First-principles data

Q: What does transition-state theory on rev-vdW-DF2//r2SCAN+rVV10 give for tricarbonyl(trimethylenemethane)ruthenium adsorbed on a full inhibitor layer of phenylphosphonic acid (bound by PhPO3H2 + OH* → PC6H6O3* + H2O; 3.4 per nm²) on amorphous SiO2 with 4.1 OH per nm² (1.45 nm² cell, gas at 10 Pa) (remark: not checked against measurements; one patch of a glass that a learned potential made; the slab has a lower form; with estimated vibrations)?
A: The common logarithm of the fraction of sites occupied by the intact molecule at equilibrium at 250 °C, disregarding reactions is -9.6.

Q: What does transition-state theory on optB88-vdW//r2SCAN+rVV10 give for the reaction Ru(EtCp)2 → C14H17Ru* + H* (by C-H scission; Ru(EtCp)2 = bis(ethylcyclopentadienyl)ruthenium) at a full inhibitor layer of octylphosphonic acid (bound by OctPO3H2 → PC8H18O3* + ½ H2; 5.4 per nm²), less one molecule per cell, on clean (111) surface of copper (1.48 nm² slab cell, gas phase at 10 Pa) (remark: not checked against measurements; from a constrained structure, not a true saddle; the inhibitors move aside, over an unknown barrier; the reference layer relaxed to a lower form; with estimated vibrations)?
A: The Arrhenius parameter E<sub>a</sub> for the rate constant from the adsorbed state at 250 °C is 3.55 eV, the log10 of the rate constant from the adsorbed state in s⁻¹ at 250 °C is -20.3 and the log10 of the reaction probability at 250 °C is -33.4.

Q: What does transition-state theory on r2SCAN+rVV10 give for the reaction O-H* + Ru(EtCp)2 → O-Ru(EtCp)* + EtCpH (Ru(EtCp)2 = bis(ethylcyclopentadienyl)ruthenium) on disordered RuO<sub>2</sub> adlayer on Ru(0001) with surface OH coverage of 3.8 per nm² (model of native RuOx on Ru) (1.57 nm² slab cell, gas phase at 10 Pa) (remark: this method missed its lab check on sticking probabilities; a lower path may exist; an upper limit; one patch of a glass that a learned potential made; with estimated vibrations)?
A: The log10 of the frequency factor for reaction of the adsorbed molecule in s⁻¹ at 250 °C is 11.8 and the log10 of the rate constant from the adsorbed state in s⁻¹ at 250 °C is -2.3.

Q: What does rev-vdW-DF2//r2SCAN+rVV10 give for MoCl5 adsorbed on a full inhibitor layer of butylamine (bound by BuNH2 → C4H10N* + ½ H2; 5.6 per nm²), less one molecule per cell, on pristine TiN(100) (1.78 nm² surface unit cell) (remark: not checked against measurements)?
A: The adsorption energy for molecular (undissociated) adsorption, negative if favorable is -2.48 eV.

Q: What does transition-state theory on r2SCAN+rVV10 give for the reaction Ru(cymene)(chd) → C16H21Ru* + H* (by C-H scission, and then H2O leaves to the gas, taking the surface's OH with it; Ru(cymene)(chd) = (1,3-cyclohexadiene)(p-cymene)ruthenium) on model native oxide of Cu: Cu<sub>2</sub>O(100), bridging OH coverage 5.6 per nm² (1.43 nm² slab cell, gas phase at 10 Pa) (remark: this method missed its lab check on sticking probabilities; a lower path may exist; crowded by its periodic images)?
A: The Arrhenius parameter E<sub>a</sub> for the rate constant from the adsorbed state at 250 °C is 1.41 eV, the log10 of the frequency factor for reaction of the adsorbed molecule in s⁻¹ at 250 °C is 12.5 and the log10 of the rate constant from the adsorbed state in s⁻¹ at 250 °C is -1.1.

Q: What does r2SCAN+rVV10 give for bis(ethylcyclopentadienyl)ruthenium adsorbed on a full inhibitor layer of butanethiol (bound by BuSH → C4H9S* + ½ H2; 5.3 per nm²), less one molecule per cell, on W(110), with half a layer of O in threefold hollows (2×1) (1.70 nm² cell) (remark: not checked against measurements; the reference layer relaxed to a lower form)?
A: The adsorption energy for molecular (undissociated) adsorption, negative if favorable is -0.78 eV.

Q: What does transition-state theory on r2SCAN+rVV10 give for the reaction Hf(NMe2)4 → HfC8H24N4(H)* (in which the surface's O-H bond parts, with what it took from the surface in brackets; Hf(NMe2)4 = tetrakis(dimethylamido)hafnium) at a full inhibitor layer of 1-octanethiol (bound by OctSH + OH* → C8H17S* + H2O; 4.2 per nm²), less one molecule per cell, on amorphous HfO<sub>2</sub> with 6.7×10¹⁴ OH/cm² (1.19 nm² slab cell, gas phase at 10 Pa) (remark: not checked against measurements; from a constrained structure, not a true saddle; one patch of a glass that a learned potential made; the product can fall back, so it assumes a further step that takes 1 s; the top may be a constrained point on the way into the layer; with estimated vibrations)?
A: The log10(r<sub>net</sub> / s⁻¹) per site at 150 °C, competing reactions neglected is -3.8, the log10(r<sub>net</sub> / s⁻¹) per site at 250 °C, competing reactions neglected is -6.9 and the log10(r<sub>net</sub> / s⁻¹) per site at 350 °C, competing reactions neglected is -9.1.

Q: What does transition-state theory on rev-vdW-DF2//r2SCAN+rVV10 give for methanesulfonic acid adsorbed on clean (0001) surface of ruthenium (1.01 nm² surface unit cell) (remark: this method missed its lab check on desorption; a lower, reacted state exists)?
A: The activation energy for molecular desorption from the Arrhenius equation at 250 °C is 0.82 eV, the log10[k<sub>des</sub>,mol (s⁻¹)] at 150 °C is 7.4, the log10[k<sub>des</sub>,mol (s⁻¹)] at 250 °C is 9.3, the log10[k<sub>des</sub>,mol (s⁻¹)] at 350 °C is 10.5 and the log10[k<sub>des</sub>,mol (s⁻¹)] at 450 °C is 11.4.